Bi2OS2 (P4/nmm), +3% (110) biaxial strain; MACE-MPA-0+D3(BJ) (machine-learned potential); volume per atom 22.5 Å3/atom
Ir4MgY (F-43m); PET-MAD-S 1.6 (machine-learned potential) (remark: without LO-TO splitting); maximum zone-center phonon frequency (no LO-TO splitting) 247 cm-1
GeO4Ti (C2221); HSE06+BSE; E_b (lowest direct exciton) 2.229 eV; first bright exciton energy E_X 4.376 eV; n_BSE(589 nm) 1.745
Se6TaZr2 (P-3m1); r²SCAN+rVV10; volume per atom 24.3 Å3/atom